DFT results

PtZn2 (P-3m1), constrained to the PtAu2 lattice
functional: LDA (VWN)+SOC
computed electronic band gap: 0.00 eV

GaAl6BN8 (P-4m2), biaxially strained by +2% in the (001) plane
functional: DFT-PBEsol
remark: without LO-TO splitting
top zone-centre optical mode: 807 cm-1

Pb4CaTe5 (I4/mmm)
functional: DFT-r2SCAN
directional harmonic mean hole mass ⟨1/mh*⟩⁻¹: 0.175 m0

Ni2CuGa4 (I4/mmm)
functional: DFT-r2SCAN
cell volume per atom: 13.6 Å^3/atom

ordered In0.5Ga0.5Te (P3m1)
functional: DFT (LDA)
remark: doubtful: it includes the strain energy of another functional's geometry
ΔEf: -0.27 eV atom⁻¹

Pt4Ag (C2/m)
functional: DFT-PBEsol
a: 4.780 Å
lattice constant b: 2.755 Å
cell length c: 11.70 Å
crystal density: 19.32 g cm⁻³
mean NN distance: 2.755 Å
average bond length from Ag to its 12 closest atoms: 2.801 Å

ordered Mg0.5Hg0.5S (P3m1)
functional: DFT-HSE06
cell volume per atom: 24.3 Å^3/atom

NbNi2Si2 (I4/mmm)
functional: r²SCAN+rVV10
ΔEf: -0.61 eV atom⁻¹

CuInTeS (Cc)
functional: PET-OMAD-S (machine-learned potential)
S-wave velocity of the polycrystalline material: 1.923 km/s
Debye temperature ΘD from the average sound velocity: 220.4 K

MgCu2GeSe4 (I-42m), uniaxial ε_[001] = +3%, ε⊥ = 0
functional: PET-OMat-S (machine-learned potential)
remark: without LO-TO splitting
top zone-centre optical mode: 276 cm-1

wurtzite gallium nitride, +2.4% [1-100] uniaxial strain
functional: WC
computed Eg (direct): 1.799 eV
lab value: unstrained GaN (2H, P63mc): band gap = 3.39 eV (300 K)

CsAcSe2 (P6_3/mmc), biaxially strained by +0.8% in the (11-20) plane
functional: DFT-PBEsol
lowest q = 0 optical phonon frequency ν_opt (minus sign if imaginary): 24.84 cm-1
relative permittivity εr (electronic contribution, averaged over directions): 5.083
zero-frequency electronic refractive index (directional average): 2.255